Calculated properties

Crystal & Case & Functional & Remark & Result \\
\hline
Pb at the Σ5 (210)[001] symmetric tilt grain boundary in bcc Mo & one solute atom per 0.89 nm² & r²SCAN & only its sign was checked against measurements & Δ(2γ_int) per solute atom in the Rice-Wang model, solute in the as-cleaved position (negative = embrittling) -1.94 eV; change in ideal work of separation per area, solute remaining where cleavage leaves it -0.35 J/m² \\
Al substituting for Ti at the Σ5 (310)[001] symmetric tilt grain boundary in rock-salt TiN & one solute atom per 0.57 nm² & r²SCAN & not checked against measurements & change in ideal work of separation per segregant atom, Rice-Wang thermodynamic model, segregant at its most favourable site on either fracture surface (negative if embrittling) -0.02 eV; Δ(2γ_int), solute at its most stable site on either fracture surface -0.01 J/m²; surface segregation energy from a substitutional site in bulk TiN, solute at its most stable site on either fracture surface (negative if bound) -0.07 eV \\
Ni at the Σ7 (0001) twist boundary in hexagonal close-packed Ru & 1.33 nm² per solute atom & r²SCAN & only its sign was checked against measurements & change in ideal work of separation per segregant atom, Rice-Wang thermodynamic model, segregant at its most favourable site on either fracture surface (negative if embrittling) -0.01 eV; Δ(2γ_int), solute at its most stable site on either fracture surface 0.00 J/m² \\
Ru at the coincidence interface of Mo(110) with N-terminated TiN(111) & one solute atom per 0.98 nm², matched at 14:13 surface cells, rotated by 0.8°, TiN strained by 0.2% and -2.7% & GGA-PBEsol & the same calculation in r2SCAN missed its lab check; an idealized interface, with no sites tried inside the TiN; the fracture surfaces are metastable & Rice-Wang strengthening energy per solute atom (positive = strengthening, negative = embrittling), solute remaining on the TiN surface 0.09 eV \\
titanium substituting for aluminum at the Σ9 (221)[1$\bar{1}$0] symmetric tilt grain boundary in CsCl-type RuAl & 0.80 nm² per solute atom & GGA-PBEsol & not checked against measurements; the fracture surfaces are metastable & change in ideal work of separation per segregant atom, Rice-Wang thermodynamic model, segregant at its most favourable site on either fracture surface (negative if embrittling) -0.07 eV \\
Ti substituting for Ni at the coincidence interface of NiAl(110) with N-terminated wurtzite AlN(000-1) & one solute atom per 0.93 nm², matched at 8:11 surface cells, rotated by 12.4°, AlN strained by 3.7% and -2.7% & r²SCAN & this method missed its lab check; an idealized interface, with no sites tried inside the AlN; the conductor would break within itself first & Rice-Wang strengthening energy per solute atom (positive = strengthening, negative = embrittling), solute remaining on the NiAl surface -0.60 eV; areal change in work of separation caused by the solute (negative if embrittling), solute on the NiAl fracture surface -0.10 J/m² \\
Ti-for-Sc substitution at the coincidence-type interphase boundary between (111)-oriented Al$_3$Sc and (0001)-oriented Ru & A = 0.87 nm² per solute, coincidence lattice of 3:13 surface meshes, azimuthal rotation 16.1°, Ru strained by 2.7% and 2.7% & RPBE & the same calculation in r2SCAN missed its lab check; an idealized interface, with no sites tried inside the Ru; the conductor would break within itself first & Rice-Wang strengthening energy per solute atom (positive = strengthening, negative = embrittling), solute remaining on the Al$_3$Sc surface 0.11 eV \\
Al at the coincidence interface of Rh(111) with two sheets of graphene & one solute atom per 0.81 nm², matched at 13:16 surface cells, rotated by 13.9°, graphene strained by -1.6% and -1.6% & RPBE+D4 & the same calculation in r2SCAN missed its lab check; an idealized interface, with no sites tried inside the graphene; its dispersion energy is unsure; its electronic state is unsure & Rice-Wang strengthening energy η per solute atom (η < 0 for embrittlement, solute on the graphene side after separation) 5.15 eV \\
boron at the coincidence-lattice interface of copper (111) with the oxygen-terminated (0001) face of α-quartz SiO$_2$ & Γ = 1/0.66 atoms/nm², 4:1 interface supercell, twisted by 0°, SiO$_2$ lattice strained 2.8% and 2.8% & RPBE & the same calculation in r2SCAN missed its lab check; an idealized interface, with no sites tried inside the SiO2; the fracture surfaces are metastable; the conductor would break within itself first; the bare oxygen-rich face may have a lower form & change in Griffith work of interfacial separation per solute atom (Rice-Wang, negative if embrittling), solute on the copper fracture surface 2.00 eV \\
Ni-site Mg at the [1$\bar{1}$0] symmetric tilt Σ3 (111) grain boundary in CsCl-type NiAl & 0.57 nm² per solute atom & GGA-PBEsol & not checked against measurements; the fracture surfaces are metastable & change in ideal work of separation per segregant atom, Rice-Wang thermodynamic model, segregant at its most favourable site on either fracture surface (negative if embrittling) -1.95 eV \\
Ag substituting for Si at the coincidence interface of Si-terminated CoSi2(111) with Ta-terminated WC-type TaN(0001) & one solute atom per 0.86 nm², matched at 7:12 surface cells, rotated by 10.9°, TaN strained by -2.2% and -2.2% & r²SCAN & this method missed its lab check; an idealized interface, with no sites tried inside the TaN; the conductor would break within itself first & Rice-Wang strengthening energy per solute atom (positive = strengthening, negative = embrittling), solute remaining on the CoSi$_2$ surface -0.53 eV; areal change in work of separation caused by the solute (negative if embrittling), solute on the CoSi$_2$ fracture surface -0.10 J/m² \\
Ti substituting for Si at the (211) twin boundary in C11b MoSi$_2$ & 0.85 nm² per solute atom & RPBE & not checked against measurements & change in ideal work of separation per segregant atom, Rice-Wang thermodynamic model, segregant at its most favourable site on either fracture surface (negative if embrittling) 0.86 eV \\
Ir-site Co at the coincidence interface of IrAl(110) on O-terminated α-quartz SiO$_2$(0001) & Γ = 1/1.27 atoms/nm², 10:6 interface supercell, twisted by 0°, SiO$_2$ lattice strained 1.4% and -0.6% & GGA-PBEsol & the same calculation in r2SCAN missed its lab check; an idealized interface, with no sites tried inside the SiO2; the partner has distorted; the conductor would break within itself first; the fracture surfaces are metastable; the bare oxygen-rich face may have a lower form & Rice-Wang strengthening energy per solute atom (positive = strengthening, negative = embrittling), solute remaining on the IrAl surface 0.18 eV \\
Ni segregant at the Ta-terminated Rh(111)/WC-type TaN(0001) coincidence interface & Γ = 1/1.00 atoms/nm², 16:13 interface supercell, twisted by 13.9°, TaN lattice strained 1.5% and 1.5% & GGA-PBEsol & the same calculation in r2SCAN missed its lab check; an idealized interface, with no sites tried inside the TaN; the conductor would break within itself first & Rice-Wang strengthening energy per solute atom (positive = strengthening, negative = embrittling), solute remaining on the TaN surface -0.16 eV \\
(011) twin boundary in monoclinic HfO$_2$ with Zr substituted on a Hf site & charge state 0, single solute atom in a 1.13 nm² boundary cell & GGA-PBEsol & not checked against measurements; the cut leaves faces that lie above the crystal's plain ones & change in ideal work of separation per segregant atom, Rice-Wang thermodynamic model, segregant at its most favourable site on either fracture surface (negative if embrittling) -0.12 eV \\
interstitial F at the coincidence interface of Si-terminated CoSi2(111) with Si-terminated 3C-SiC(111) & one solute atom per 1.10 nm², matched at 9:13 surface cells, rotated by 13.9°, SiC strained by 1.5% and 1.5% & RPBE & the same calculation in r2SCAN missed its lab check; an idealized interface, with no sites tried inside the SiC & Rice-Wang strengthening energy per solute atom (positive = strengthening, negative = embrittling), solute remaining on the CoSi$_2$ surface -1.24 eV \\
tin at the coincidence-lattice interface between Mo(110) and the Si-terminated (111) face of cubic 3C-SiC & Γ = 1/0.84 atoms/nm², 6:5 interface supercell, twisted by 19.5°, SiC lattice strained 2.3% and 0.2% & r²SCAN & this method missed its lab check; an idealized interface, with no sites tried inside the SiC & change in Griffith work of interfacial separation per solute atom (Rice-Wang, negative if embrittling), solute on the molybdenum fracture surface -2.46 eV; Δ(2γ_int), solute on the Mo fracture surface -0.47 J/m² \\
Cu segregated at the Σ5 (310)[001] symmetric tilt grain boundary in bcc W & 0.79 nm² per solute atom & r²SCAN & only its sign was checked against measurements & change in ideal work of separation per segregant atom, Rice-Wang thermodynamic model, segregant at its most favourable site on either fracture surface (negative if embrittling) -1.50 eV; Δ(2γ_int), solute at its most stable site on either fracture surface -0.30 J/m² \\
Cu segregant at the N-terminated Mo(110)/WC-type TaN(0001) coincidence interface & Γ = 1/1.05 atoms/nm², 15:14 interface supercell, twisted by 0.4°, TaN lattice strained 1.4% and -0.7% & GGA-PBEsol & the same calculation in r2SCAN missed its lab check; an idealized interface, with no sites tried inside the TaN; the fracture surfaces are metastable & Rice-Wang strengthening energy per solute atom (positive = strengthening, negative = embrittling), solute remaining on the TaN surface -0.20 eV \\
copper segregated at the Rh(111)∥N-terminated wz-AlN(000$\bar{1}$) coincidence interface & Γ = 1/0.75 atoms/nm², 4:3 interface supercell, twisted by 30°, AlN lattice strained -0.1% and -0.1% & GGA-PBEsol & the same calculation in r2SCAN missed its lab check; an idealized interface, with no sites tried inside the AlN; includes a transfer of charge that parted faces wouldn't have & Rice-Wang strengthening energy per solute atom (positive = strengthening, negative = embrittling), solute remaining on the AlN surface -0.34 eV \\
Mg at the Σ5 (001) twist boundary in face-centred cubic Ir & 0.74 nm² per solute atom & r²SCAN & only its sign was checked against measurements & change in ideal work of separation per segregant atom, Rice-Wang thermodynamic model, segregant at its most favourable site on either fracture surface (negative if embrittling) -0.64 eV; Δ(2γ_int), solute at its most stable site on either fracture surface -0.14 J/m² \\
Ru-site S at the coincidence interface of RuAl(110) on O-terminated α-quartz SiO$_2$(0001) & Γ = 1/1.26 atoms/nm², 10:6 interface supercell, twisted by 0°, SiO$_2$ lattice strained 1.1% and -1% & RPBE & the same calculation in r2SCAN missed its lab check; an idealized interface, with no sites tried inside the SiO2; the partner has distorted; the host has moments that may be an artifact; the interface was relaxed in a higher electronic state; the conductor would break within itself first; the fracture surfaces are metastable; the bare oxygen-rich face may have a lower form & Rice-Wang strengthening energy per solute atom (positive = strengthening, negative = embrittling), solute remaining on the RuAl surface 0.23 eV \\
Ar at the coincidence-site-lattice (CSL) interface of Cu(111) and trigonal Ta$_2$N(0001) with Ta termination & Γ = 1/0.72 atoms/nm², 13:9 interface supercell, twisted by 13.9°, Ta$_2$N lattice strained -1.2% and -1.2% & RPBE & the same calculation in r2SCAN missed its lab check; an idealized interface, with no sites tried inside the Ta2N; the conductor would break within itself first & Rice-Wang strengthening energy per solute atom (positive = strengthening, negative = embrittling), solute remaining on the Ta$_2$N surface -5.25 eV \\
Mn-for-Al substitution at the CSL interface of NiAl(110) and 3C-SiC(111) (Si-terminated) & Γ = 1/1.16 atoms/nm², 10:14 interface supercell, twisted by 10.9°, SiC lattice strained 1.4% and -0.6% & RPBE & the same calculation in r2SCAN missed its lab check; an idealized interface, with no sites tried inside the SiC & Rice-Wang strengthening energy per solute atom (positive = strengthening, negative = embrittling), solute remaining on the NiAl surface 0.14 eV \\
iridium at the coincidence-lattice interface of copper (111) with the (0001) face of β-phase Si$_3$N$_4$ & Γ = 1/0.50 atoms/nm², 9:1 interface supercell, twisted by 0°, Si$_3$N$_4$ lattice strained -0.3% and -0.3% & GGA-PBEsol & the same calculation in r2SCAN missed its lab check; an idealized interface, with no sites tried inside the Si3N4; the conductor would break within itself first; the fracture surfaces are metastable; includes a transfer of charge that parted faces wouldn't have & Rice-Wang strengthening energy per solute atom (positive = strengthening, negative = embrittling), solute remaining on the Si$_3$N$_4$ surface 1.43 eV \\
Cu (fcc) sigma-3 (111)[1$\bar{1}$0] symmetric tilt grain boundary containing Na & 0.66 nm² per solute atom & RPBE & only its sign in r2SCAN was checked against measurements & change in ideal work of separation per segregant atom, Rice-Wang thermodynamic model, segregant at its most favourable site on either fracture surface (negative if embrittling) -2.14 eV \\
interstitial O at the coincident interface between θ-phase CuAl$_2$(001) with Al termination and WC-prototype TaN(0001) with N termination & Γ = 1/1.08 atoms/nm², 3:15 interface supercell, twisted by 15°, TaN lattice strained 0.1% and -3.7% & RPBE & the same calculation in r2SCAN missed its lab check; an idealized interface, with no sites tried inside the TaN; the fracture surfaces are metastable; the conductor would break within itself first & Rice-Wang strengthening energy per solute atom (positive = strengthening, negative = embrittling), solute remaining on the CuAl$_2$ surface -0.09 eV \\
P at the coincidence interface between Ru(0001) and bilayer graphene & a single solute atom per 0.82 nm², 13:16 in-plane cell ratio, misoriented by 13.9°, graphene strained -1%/-1% & rev-vdW-DF2 & the same calculation in r2SCAN missed its lab check; an idealized interface, with no sites tried inside the graphene & Rice-Wang strengthening energy η per solute atom (η < 0 for embrittlement, solute on the graphene side after separation) 4.88 eV \\
interstitial H at the (113) twin boundary in C54 TiSi$_2$ & 1 solute atom per 0.72 nm², axes chosen with a < b < c & r²SCAN & not checked against measurements; the fracture surfaces are metastable; the host has moments that may be an artifact & change in ideal work of separation per segregant atom, Rice-Wang thermodynamic model, segregant at its most favourable site on either fracture surface (negative if embrittling) -1.03 eV; Δ(2γ_int), solute at its most stable site on either fracture surface -0.23 J/m²; surface segregation energy from an interstitial site in bulk TiSi$_2$, solute at its most stable site on either fracture surface (negative if bound) -1.63 eV \\
P atom replacing Ni at the coincident-lattice interface between orthorhombic Pnma NiSi(010) and TaN(0001) of WC structure type with Ta termination & Γ = 1/1.42 atoms/nm², 5:19 interface supercell, twisted by 7.4°, TaN lattice strained 3.5% and -3% & r²SCAN & this method missed its lab check; an idealized interface, with no sites tried inside the TaN; the host has moments that may be an artifact; the conductor would break within itself first & Rice-Wang strengthening energy per solute atom (positive = strengthening, negative = embrittling), solute remaining on the TaN surface -2.05 eV; areal change in work of separation caused by the solute (negative if embrittling), solute on the TaN fracture surface -0.23 J/m² \\
Be solute at the Cu(111)∥bcc-Ta(110) CSL interface & A = 0.78 nm² per solute, coincidence lattice of 14:10 surface meshes, azimuthal rotation 10.2°, Ta strained by 3.1% and -2.7% & GGA-PBEsol & the same calculation in r2SCAN missed its lab check; an idealized interface, with no sites tried inside the Ta; the conductor would break within itself first & change in Griffith work of interfacial separation per solute atom (Rice-Wang, negative if embrittling), solute on the tantalum fracture surface 0.97 eV \\
interfacial Mn at coincident Cu(111)/Mo(110) & A = 1.11 nm² per solute, coincidence lattice of 10:8 surface meshes, azimuthal rotation 5.3°, Mo strained by 0.3% and -1.7% & GGA-PBEsol & the same calculation in r2SCAN missed its lab check; an idealized interface, with no sites tried inside the Mo; the conductor would break within itself first & change in Griffith work of interfacial separation per solute atom (Rice-Wang, negative if embrittling), solute on the copper fracture surface 0.28 eV \\